Crystal & Space group & Theory & Calculated band gap E$_g$ [eV] \\
\hline
Cs2SnGeS4 & P21/c & hybrid DFT (HSE06) & 3.48 \\